crystal  symmetry  theory  remark  mean width of the phonons, as a share of their frequency, in HSE06 at 300 K [%]
CsCu3O2  #164  Boltzmann equation in the hybrid HSE06  relaxed again to a volume 8% larger than its try's  10.8
magnesiochromite (MgCr2O4)  -  Boltzmann equation in the hybrid HSE06  -  0.4